hybrid DFT (HSE06) run on LiSbF4 (P213), (210) surface, ending in F over Sb, from the bulk band edges finished: electron affinity = 1.07 eV
hybrid DFT (HSE06) run on calcite-type AlBO₃, (011̄2)-oriented surface, terminated by a half-occupied layer of BO, with O beneath, from the bulk band edges finished: electron affinity = 1.77 eV
hybrid DFT (HSE06) run on bixbyite Ho₂O₃, (1 1 0)-oriented surface, HoO₂-terminated, with O, 2 Ho, O, HoO₂ and Ho₄O₆ beneath, from the bulk band edges (remark: 4f levels left out) finished: electron affinity = 0.51 eV
DFT (r2SCAN) run on Sn₂Be₂As₃P (C2, #5), (1 1 1̄)-oriented surface, As-terminated, with Be beneath, from the bulk band edges finished: electron affinity = 4.09 eV
DFT (r2SCAN) run on defect chalcopyrite Al₂ZnSe₄, (1 0 0)-oriented surface, terminated by a half-occupied layer of Se, with ZnAl₂ beneath, from the bulk band edges finished: electron affinity = 4.24 eV
r²SCAN+rVV10 run on SnSrS₂ (P2₁/c, #14), (1 0 0)-oriented surface, S-terminated, with Sn and S beneath, from the bulk band edges finished: electron affinity = 4.09 eV
hybrid DFT (HSE06) run on TiMgN₂ (I4₁/amd, #141), (0 0 1)-oriented surface, N-terminated, with MgTi beneath, from the bulk band edges finished: electron affinity = 4.07 eV
hybrid DFT (HSE06) run on Ga₂BaO₃S (Imm2, #44), (1 1 0)-oriented surface, S-terminated, with GaO beneath, from the bulk band edges finished: electron affinity = 3.08 eV
DFT (r2SCAN) run on Cu₂Ba₂O₃ (C2/m, #12), (1 0 0)-oriented surface, O-terminated, with Ba beneath, from the bulk band edges finished: electron affinity = 1.36 eV
hybrid DFT (HSE06) run on FeKCs₂F₆ double perovskite, (1 0 0)-oriented surface, F-terminated, with 2 Cs beneath, from the bulk band edges finished: electron affinity = 1.96 eV
DFT (r2SCAN) run on SrFeTeO6 (C2), (001) surface, ending in half a plane of Sr over O, from the bulk band edges finished: electron affinity = 2.76 eV
hybrid DFT (HSE06) run on Rb3Ta(O2)4 (I-42m), (110) surface, ending in half a plane of Rb over O, from the bulk band edges finished: electron affinity = -0.46 eV
DFT (r2SCAN) run on Ca₂BaSi₃O₉ (P1̄, #2), (0 0 1)-oriented surface, O-terminated, with 2 O beneath, from the bulk band edges finished: electron affinity = 0.36 eV
hybrid DFT (HSE06) run on WMn₃O₆ (R3̄, #148), (011̄2)-oriented surface, MnO₂-terminated, with Mn beneath, from the bulk band edges finished: electron affinity = 2.62 eV
DFT (r2SCAN) run on KAsF₆ (R3̄, #148), (112̄0)-oriented surface, F-terminated, with F and F beneath, from the bulk band edges finished: electron affinity = 3.65 eV
hybrid DFT (HSE06) run on tetragonal InAgS₂, (1 0 2)-oriented surface, InAgS2-terminated, with InAgS2 beneath, from the bulk band edges finished: electron affinity = 4.92 eV
r²SCAN+rVV10 run on GaInAg₂Te₄ (I4̄, #82), (1 1 0)-oriented surface, AgGaTe₂-terminated, with Te beneath, from the bulk band edges finished: electron affinity = 4.51 eV
hybrid DFT (HSE06) run on NaCuZr2F11 (P-1), (010) surface, ending in F over F, from the bulk band edges finished: electron affinity = 5.41 eV
r²SCAN+rVV10 run on Ge4TeSe3 (Pmn21), (110) surface, ending in half a plane of Te over Ge, from the bulk band edges finished: electron affinity = 4.05 eV
hybrid DFT (HSE06) run on Na₃K₂SiP₃ (Pnma, #62), (0 0 1)-oriented surface, Na-terminated, with P beneath, from the bulk band edges finished: electron affinity = 2.03 eV
hybrid DFT (HSE06) run on orthorhombic GaFeO₃, (1 0 0)-oriented surface, terminated by O (out of 3 O), with 2 O (out of 3 O) and Fe₂Ga₂O₃ beneath, from the bulk band edges finished: electron affinity = 4.39 eV
DFT (r2SCAN) run on Mg3N2 (Ia-3), (110) surface, ending in Mg2N over Mg2N2, from the bulk band edges finished: electron affinity = 2.34 eV
DFT (r2SCAN) run on ZnSe₂O₅ (Pbcn, #60), (1 1 0)-oriented surface, O-terminated, with Zn beneath, from the bulk band edges finished: electron affinity = 3.38 eV
DFT (r2SCAN) run on RhZnF₅ (C2/c, #15), (0 0 1)-oriented surface, terminated by a half-occupied layer of Rh, with F beneath, from the bulk band edges finished: electron affinity = 6.27 eV